DFT results

Compound; System; Method; Remark; Activation energy (E_a) relative to the adsorbed reactant state [eV]
MoO₂Cl₂* → MoO₂Cl* + Cl* on Mo(110) precovered with 14.3 Al/nm²; 1.12 nm² cell; optB88-vdW//rev-vdW-DF2; "the same calculation in rev-vdW-DF2 missed its lab check on clean surfaces' barriers; it may split as it lands"; 0.24